Computed values

r²SCAN gives an O atom (bonded to 1 Ga and 3 Zn; 2.96 Å from the defect) at an O vacancy (charge 0; the missing O was bonded to 1 Ga and 3 Zn; nearest metals Zn at 1.2 Å, Ga at 1.4 Å, Zn at 3.0 Å, Zn at 3.2 Å and Ga at 3.2 Å) in non-crystalline In–Ga–Zn oxide with [In]:[Ga]:[Zn] = 1:3:2 (remark: not checked against measurements; a learned potential made the glass; includes a lasting rearrangement of the glass; with the core hole its sign may differ) an initial-state chemical shift of the O 1s binding energy from its mean in the defect-free film of 0.37 eV and an O 1s BE shift (initial state only, same atom, defective minus pristine) of 0.01 eV.
rev-vdW-DF2 predicts that SiH<sub>2</sub>I<sub>2</sub>* → SiH<sub>2</sub>I* + I* on CoSi<sub>2</sub>(111), Si-terminated, 3.4 acac nm⁻² precoverage (1.49 nm² cell, acac: acetylacetonate) (remark: this method missed its lab check on clean surfaces' barriers; the surface itself rearranges; the layer rearranges into a lower form than its reference; the layer has a lower arrangement that the search missed; counts from the reactant's rearranged layer; the top may be too high, as its layer is in a higher form than the reactant's; the barrier may be too low, as DFT didn't follow the whole path; a lower path may have been missed) has a reaction barrier measured from the adsorbed reactant of 0.74 eV.